Computed values

With r2SCAN meta-GGA, we obtain for Au2 Ba1 Si2 (I4/mmm, tetragonal) a density of 9.14 g/cm³, a cohesive energy of 4.10 eV/atom and a states at Fermi level of 0.358 per eV per atom.
With r2SCAN+rVV10, we obtain for Bi2 O2 S1 (Pnnm, orthorhombic) a density of 9.09 g/cm³, an energy above competing phases of -45 meV/atom and a cohesive energy of 3.89 eV/atom.
With r2SCAN meta-GGA, we obtain for Ce1 Ir1 Pt4 Si1 (P4/mmm, tetragonal) a density of 16.30 g/cm³, an energy above competing phases of 81 meV/atom, a cohesive energy of 6.33 eV/atom and a states at Fermi level of 0.35 per eV per atom.
With r2SCAN+rVV10, we obtain for ThSbN (I4/mmm) a density of 8.72 g/cm³, an energy above competing phases of 8 meV/atom, a cohesive energy of 6.14 eV/atom and a states at Fermi level of 0.18 per eV per atom.